First-principles data

Compound	Symmetry	Case	Functional	Remark	Result
low-density amorphous InGaZnO4 (5.53 g/cm³)	-	Zn atom (bonded to 4 O; 3.98 Å from the defect) at an O vacancy holding two H (charge 0; as two H on metals; the missing O was bonded to 2 In and 1 Zn; nearest metals In at 2.0 Å, Zn at 2.1 Å, In at 2.1 Å, Zn at 3.6 Å and Zn at 3.6 Å)	HSE06 on r2SCAN geometries	such values missed their lab check; a learned potential made the glass	⁶⁷Zn C_Q 24.5 MHz
Cl_O defect in a-In-Ga-O (In/Ga = 2/1)	-	mean over sites	DD-PBE0	a learned potential made the glass; not checked against measurements; only 4 of 8 sites gave a value; the sites that gave a value needn't be typical	O-vacancy filling reaction energy vs. ½Cl2 (q_empty = 0, q_filled = +1, EF at CBM, favorable below zero) -1.52 eV; O-vacancy filling reaction energy vs. ½Cl2 (q_empty = +2, q_filled = +1, EF at CBM, favorable below zero) -1.38 eV
wurtzite GaN doped with 16.7% Y on the cation sites	-	(0001) film at -3% biaxial strain, one quasi-random Ga40Y8N48 cell, lowest unconstrained path found for polarization reversal in 48 formula units	r2SCAN+rVV10	-	transition-state volume per cation 24.13 Å³; c/a ratio at the transition state 1.723; computed band gap Eg (at the transition state) 2.17 eV
amorphous SiO2 with 4.1 OH per nm²	-	band of the C-H stretch of CH bonded to two C (5 modes per cell) at the reacting site after the step O-H* + SiPh(OMe)3 → O-SiPh(OMe)2* + MeOH, 1.5 nm² cell	r2SCAN+rVV10	not checked against measurements; one small patch, and a learned potential made the glass; the product may have lower forms	integrated IR absorption intensity per cell, polarised along the surface normal 2.2 km/mol
monoclinic ZrO2	P21/c	La on Zr's site next to interstitial H, charge -2, C1 symmetry	r2SCAN meta-GGA	-	average H–Zr bond length (2 bonds of the defect H, 72-site supercell, single k-point) 2.100 angstrom; net μ_spin 0 μB
one Cu adatom on free-standing monolayer 1H-MoS2 with a 21.8° pentagon-heptagon tilt boundary containing S-S bonds	-	where it lands	r2SCAN+rVV10	-	net Bader charge of Cu 0.35 e; Cu magnetic moment (Hirshfeld) 0.00 μB; spin moment of the whole cell (N↑ − N↓) 1 μB; minimum Cu–S separation 2.16 angstrom; minimum Cu–Mo separation 2.60 angstrom
bare RuAl(110)	-	C atom (bonded to 2 H and O, and to 2 Ru of the surface) of intact adsorbed HCHO, coverage 1.00 per nm²	r2SCAN ΔSCF on r2SCAN+rVV10 geometries	its lab check passed, but had no case like this	C 1s core-electron binding energy (CEBE) from EF on a scale anchored to one measured line 285.57 eV
pristine W(110)	-	reaction MoCl5 → MoCl5* (between the inhibitors) at a full inhibitor layer of ethanol (bound by EtOH → C2H5O* + ½ H2; 6.7 per nm²), less one molecule per cell,, 1.48 nm² cell, gas at 10 Pa	transition-state theory on optB88-vdW//r2SCAN+rVV10	not checked against measurements; each molecule is taken to wait as the bound ion; from a constrained structure, not a true saddle; the inhibitors move aside, over an unknown barrier; the reference layer relaxed to a lower form; the top may be a constrained point on the way into the layer; with estimated vibrations	log10 of the reverse rate constant in s⁻¹ at 400 °C -3.6; decadic logarithm of the reaction probability per incident molecule at 400 °C 0.0
a 2-atom Ag cluster on Ru(0001), with a quarter layer of O in hcp hollows (2×2)	-	lowest form found, unreacted with the surface	DFT (PBEsol)	the same calculation in r2SCAN+rVV10 missed its lab check	Eb/n relative to isolated adatoms (positive = attractive) 0.08 eV; energy cost of splitting off one atom as an isolated adatom 0.16 eV; formation energy per metal atom (reference: bulk metal) 0.50 eV; binding energy per atom relative to free atoms (positive = bound) 2.59 eV
bilayer of WSSe (S-W-Se from the bottom) on MoSSe (Se-Mo-S from the bottom) in AbA AbA stacking	-	sites lettered from the bottom, anions in capitals, strained to a common lattice	optB86b-vdW	not checked against measurements; sensitive to the choice of valence shells	ΔE relative to AbA BcB stacking 73.44 meV per unit cell; interlayer spacing d (between the facing atomic planes) 3.632 angstrom
CH2CCH* dissociation to CHCCH* + H* at the (110) surface of molybdenum	-	-	harmonic transition-state theory on optB88-vdW//rev-vdW-DF2	the same calculation in rev-vdW-DF2 missed its lab check on barriers	log10 of the forward rate constant in s⁻¹ at 200 °C 5.9; log10 of the forward rate constant in s⁻¹ at 300 °C 7.1; log10 of the forward rate constant in s⁻¹ at 400 °C 8.0; log10 of the reverse rate coefficient in s⁻¹ per surface site at 300 °C, for unit coverages of the reacting species 4.0
substitutional Al at a top-layer Si site of the Si-terminated ZrSi2(021) surface	-	axes c < a < b	BEEF-vdW on rescaled rev-vdW-DF2 geometries	the same calculation in rev-vdW-DF2 missed its lab check on pure metals	Al_Si defect formation energy with chemical potentials from solid Al and solid Si 0.53 eV; impurity segregation energy, E(this site) − E(same site type 5.6 Å deep) 0.01 eV
the gas-phase dissociation Al(nPr)Cl2 → AlCl2 + nPr	-	-	ωB97M-V//ωB97X-D3(BJ)	not checked against measurements	D_0 3.46 eV
gaseous SnCl4(PH3)	-	name: tetrachloro(phosphine)tin	ωB97M-V//ωB97X-D3(BJ)	DFT may falsely share the charge between the ion's pieces	cation total energy change from the neutral's equilibrium geometry to its own (a weakly bound complex of fragments) -1.35 eV
β-Si3N4(0001), surface coverage 6.0 NH2 nm⁻² and 6.0 NH nm⁻²	-	reaction N-H* + SiH2(NHtBu)2 → N-SiH2(NHtBu)* + tBuNH2 (first ligand exchange), 1.50 nm² cell	rev-vdW-DF2//r2SCAN+rVV10	not checked against measurements	pre-reaction adsorption energy, negative when bound -0.59 eV; E(separated products) − E(separated reactants) -0.40 eV; ΔE_rxn from the separated reactants to the adsorbed products, prior to desorption -0.87 eV; desorption energy of the gaseous product 0.48 eV
vacancy-compensated Y-doped Pca2₁ ZrO2, Y on 6.25% of cation sites and vacancies on 1.56% of O sites	-	clamped to the polar phase's (001) plane at 0% biaxial strain, in its own lowest orientation, one quasi-random Zr30Y2O63 cell	r2SCAN+rVV10	-	volume per cation site 34.26 Å³; (σxx + σyy)/2 with z along the plane normal, tensile positive 0.0 GPa
4H-carborundum	-	Sr_C defect, on the 2a site with 4 Si neighbours at a mean 1.89 Å, in the growth that favours it most, with chemical potentials relative to the elements of -0.88 eV for Sr and -0.41 eV for C	r2SCAN with HSE06 band edges	an unsure finite-size correction; not converged with the cell's size; not checked against measurements	energy of formation for net charge +5 with the electron chemical potential at the VBM 5.82 eV
Al interstitial in a-Ta3N5	-	charge +3, mean over cells	DD-PBE0 on r2SCAN geometries	not checked against measurements; a learned potential made the glass; a lower path may be missing	Em (10 Å, from lowest-energy site) 3.17 eV
chlorinated monoclinic HfO2(-111), with 2.3 terminal Cl and 6.9 bridging Cl per nm²	-	reaction Cl* + BuSH → SBu* + HCl (BuSH = butanethiol), 1.31 nm² cell, gas at 10 Pa	transition-state theory on rev-vdW-DF2//r2SCAN+rVV10	this method missed its lab check on sticking probabilities; includes the strain of a crowded layer	lg(r_net / s⁻¹) per site, competing pathways excluded, T = 150 °C -16.3; lg(r_net / s⁻¹) per site, competing pathways excluded, T = 250 °C -13.5; lg(r_net / s⁻¹) per site, competing pathways excluded, T = 350 °C -11.6; lg(r_net / s⁻¹) per site, competing pathways excluded, T = 450 °C -10.2
formation of Ru(C2H5)I(CO)3 from Ru(CO)3 and CH3CH2I by gas-phase oxidative addition	-	-	transition-state theory with Eckart tunneling on ωB97M-V//ωB97X-D3(BJ)	this method missed its lab check on rates; a lower saddle may exist; part of the path wasn't followed, so the barrier may be higher; overstated, as the saddle lies below the reactants; may be far slower at low pressure; backside and radical paths weren't searched	log₁₀ reaction probability per collision (100 °C, high-pressure limit) 0.0; log₁₀ reaction probability per collision (200 °C, high-pressure limit) -0.1; log₁₀ reaction probability per collision (300 °C, high-pressure limit) -0.5; log₁₀ reaction probability per collision (400 °C, high-pressure limit) -1.3
the aqueous cleavage of the Si-O bond of SiF3-OSO2OH (a cluster model of SiO2 in sulfuric acid) by acid hydrolysis with H3O⁺	-	3 further explicit waters, etchant at 1 mol/L, associative path	ωB97M-V/SMD//B3LYP-D4	this method missed its lab check; a lower path may exist; probably too high, as the hydronium must stay beside the bond	Gibbs energy of activation at 25 °C taken as the largest increase from the reactants or any preceding minimum 24.7 kJ/mol; common logarithm of the transition-state theory (TST) rate per bond per second in 1 molar etchant at 25 °C 8.5
crystalline InGaZnO4 (R3m) containing 7.7×10²⁰ cm⁻³ of substitutional Ti on 6.25% of the In positions	-	crystal with Ga and Zn in separate layers, periodic array of neutral dopants, at the undoped r2SCAN lattice, no spin-orbit coupling	TASK on r2SCAN geometries	not checked against measurements; dopant states pin the Fermi level, so the carrier count is an estimate	scattering potential of the dopant for conduction electrons (product of cell volume and r.m.s. matrix element, wave vector change 0.60 Å⁻¹, 1.09 eV from the band edge) 78 eV Å³
Sc-site Ag at the [001] symmetric tilt Σ5 (210) boundary in the L1₂ intermetallic Al3Sc	-	most stable site, one solute atom per 1.12 nm²	r2SCAN meta-GGA	-	minimum Ag-Al distance from the solute 2.60 angstrom; minimum Ag-Sc distance from the solute 2.92 angstrom; V_Vor(Ag solute) 17.9 Å³
initially bare Si0.5Ge0.5(100), with buckled dimers (p(2×2)), after adsorbing 8.2 Br per nm²	-	reaction Br(g) → Br(surface), 1.23 nm² cell	HSE06//r2SCAN+rVV10	r2SCAN+rVV10 missed its lab check on metals; a rebuilt layer, which a real surface needn't reach; one random arrangement of the alloy	ΔEr averaged over coverage from 0 to this value -2.80 eV